{"formula": "tetragonal AgBeCuSiTe4", "sg": "I-4", "xc": "r2SCAN+rVV10", "magnetization M [Bohr magnetons per atom]": 0.00}
{"formula": "monoclinic Na3O4Pt", "sg": "P2/c", "xc": "r2SCAN", "modulus of rigidity (G) [GPa]": 50, "modulus of elasticity in tension [GPa]": 124}
{"formula": "tetragonal Ba2O5Sc2", "sg": "P4/mmm", "case": "temperature: 1200", "xc": "PET-MAD", "CTE anisotropy Δα (max − min over a, b and c) between 300 K and 1200 K, from MD using a universal MLIP [ppm/°C]": 6.4}
{"formula": "Hg2(BF4)F3", "sg": "R-3m", "xc": "HSE06+D3", "calculated band gap E_g [eV]": 3.13}